At the DFT (PBEsol) level, Al$_3$InP$_4$ (Amm2, No. 38) shows a volume of 21.6 Å³ per atom.